First-principles data

HSE06 gives the LiC2HO2 (010) surface (P-1, no. 2) (4.7 Å slab) a vertical distance between the film's topmost and bottommost nuclei of 2.975 Å and a minimum interatomic distance of 1.082 Å.
LDA gives Zn3HgS4 (P63mc) (remark: doubtful: it includes the strain energy of another functional's geometry) a heat of formation of -0.67 eV atom⁻¹.